Crystal & Symmetry & Method & Remark & Formation energy [eV/atom] & experiment \\
\hline
IrCoAl2 & P4/mmm & r2SCAN & - & -0.80 & - \\
Rh$_{2}$Al$_{5}$ & P6$_{3}$/mmc & MACE-MPA-0 (machine-learned potential) & - & -0.72 & - \\
β-cristobalite SiO2 & I-42d & r2SCAN & - & -3.05 & SiO2 (alpha, P3121): formation enthalpy = -910.94 kJ/mol (298 K) \\
La$_{2}$Y$_{2}$BiSb & Imma & optB88-vdW & doubtful: it includes the strain energy of another functional's geometry & -0.80 & - \\